* cyclo[CH(SiCl)CHCHCHCH]/ScSi(010), Sc/Si termination, axes c < a < b: rev-vdW-DF2 (remark: some starts fell apart, so it may be short-lived) Si–C bond length in the adsorbate 2.15 Å